Simulation summary

TiCuZnGa (Pmmm) was studied in DFT-PBEsol, where its formation enthalpy equals -0.29 eV/atom.
InAuCu2Sn8 (I4/mmm) was studied in DFT-HSE06, where its formation enthalpy equals 0.08 eV/atom.